At the r2SCAN+SOC level, the (100) surface of SrAuCuGe2 (space group I-4m2) (8.7 Å film) shows a surface energy per unit area of 0.93 J/m^2.
According to HSE, Sn2SeTe (space group Pmc2_1) has a computed bandgap of 0.95 eV.
According to HSE, the S_Te[0] defect (site 4 of 6) in Cd8SSeTe6 (space group R3m) (48-atom cell) has an average nearest-neighbor outward relaxation at the defect site of -0.223 Å and a maximum atomic displacement in the host lattice of 0.227 Å.
At the HSE level, the Mn_Sn defect in Sn6SiO8 (space group F-43m) (8.33% Mn) shows a computed largest spacing between adjacent energy levels near the Fermi level of 2.025 eV, a computed E_LUMO − E_HOMO of 2.025 eV, a total spin moment m_s of the cell of 5 Bohr magnetons and a maximum atom-resolved spin moment of 4.216 Bohr magnetons.
According to GGA-PBEsol, a neutral Pt-on-Sc antisite in ScPt3Al2 (space group P63/mmc) (48-atom cell, from the pure elements) (remark: doubtful) has a defect formation energy of 3.06 eV.
At the HISS level, a free-standing 2D crystal of boron monoselenide (BSe) (space group Fmm2) (2 layers) (remark: doubtful: the result may owe much to the strain of another method's geometry) shows a computed bandgap of 3.62 eV.
At the r²SCAN level, a (100) slab of Pd3Au (space group I4/mmm) (5.9 Å film) shows a surface energy per unit area of 1.64 J/m^2.
According to PET-OMat-S (machine-learned potential), Ga4Al2PBi4Sb (space group P1) has a mean atomic volume of 30.6 A^3/atom.
At the LDA level, the Hf_Zr defect in cubic Laves phase ZrMo2 (1 in 8) shows a mean density of states in a window of roughly ±0.4 eV centred on E_F of 0.644 states/eV per atom.
According to PET-OMAD-S (machine-learned potential), AgSn4 (space group Ccce) has a maximum zone-centre vibrational frequency of the computational cell of 147.1 cm^-1.
At the r²SCAN level, the Fe_Mn defect in ScHfMn4 (space group F-43m) (1 in 16) (remark: doubtful: it includes the strain energy of another functional's geometry) shows a substitutional energy of -1.56 eV.
At the r²SCAN level, a (10-10) slab of Sc2GeS (space group R-3m) (6.4 Å film) shows a work function of 3.71 eV.
At the WC level, the (101) surface of Sc5PtNi4 (space group P4/mmm) (9.3 Å film) (remark: doubtful: it includes the strain energy of another functional's geometry) shows a surface energy per unit area of 2.12 J/m^2.
At the HSE level, a (010) slab of HgGa2Se2 (space group C2/m) (9.3 Å film) shows a computed bandgap of 1.35 eV.
According to HSE, a (0001) slab of TaRh3 (space group P6_3/mmc) (4.4 Å film) has a mean density of states in a window of roughly ±0.2 eV centred on E_F of 0.694 states/eV per atom.
According to MACE-MPA-0 (machine-learned potential), a (010) slab of Sc5As4Se (space group Immm) (10.8 Å film) has a surface energy per unit area of 0.70 J/m^2.
At the PBEsol+DMFT level, the Pt_Ni[0] defect (next to 4 Fe, 2 Ni, 2 Pd and 4 Pt) in Fe3Pt4PdNi4 (space group Pm) (24-atom cell) shows a largest long-lived d-shell local moment in the paramagnetic state of 2.801 Bohr magnetons and an instantaneous d-shell moment (maximum over sites) of 2.961 Bohr magnetons.
At the GGA-PBEsol level, Ca4PtAu (space group P4/mmm) shows a mean atomic volume of 28.6 A^3/atom.
At the GGA-PBEsol level, the Ca_Mg defect (site 2 of 2) in magnesium selenide (MgSe) (space group Pmmn) (1 in 24) shows a computed largest spacing between adjacent energy levels near the Fermi level of 2.482 eV and a computed E_LUMO − E_HOMO of 2.482 eV. Measurements on undoped MgSe (zincblende, F-43m) find a band gap of 4.0 eV.
According to optB88-vdW, Ba2SrCa (space group F-43m) has a mean density of states in a window of roughly ±0.4 eV centred on E_F of 1.477 states/eV per atom.
According to MACE-MPA-0 (machine-learned potential), the Vac_La[0] defect (site 1 of 2) in La2Pd2PAsO2 (space group P4mm) (32-atom cell, from the pure elements) has a defect formation energy of 7.58 eV.
According to GGA-PBEsol, a (11-20) slab of Au3Cu (space group R-3m) (5.7 Å film) has a surface energy per unit area of 1.31 J/m^2.
According to HSE, the Zr_W defect in β-tungsten monoboride (space group Cmcm) (1 in 14) has a substitutional energy of -1.20 eV.
At the GGA-PBEsol level, Ir4YBiO12 (space group C2/m) (remark: doubtful) shows a Voigt–Reuss–Hill shear modulus of 53.57 GPa, an aggregate Young's modulus Y (VRH) of 143.1 GPa, a maximum zone-centre vibrational frequency of the computational cell of 646.9 cm^-1, an alloy formation enthalpy from the P-31m parent compounds Ir2BiO6 and Ir2YO6 of -2.846 meV atom⁻¹, a polycrystalline Poisson's ratio ν (Hill average) of 0.336 and an aggregate compressional wave velocity V_P of 4.806 km s⁻¹.